Simulation summary

DFT-PBE run on Li2SnF6 (space group Immm) finished: magnetization M = 0.00 μ_B/atom